HgBeTe2 in Pna21, carriers: both / HSE06 with spin-orbit coupling where it matters, averaged at 300 K / direction-averaged hole mass from HSE06 0.43 m_e
Zn4Ta2O9 in P-3c1 / r2SCAN / degree of cancellation of the positive thermal expansivity contribution by negative-γ phonon modes at T = 300 K (r2SCAN meta-GGA) 0.00 % / fully quasi-harmonic mean linear thermal expansivity at T = 300 K computed with r2SCAN 10.4 ppm/°C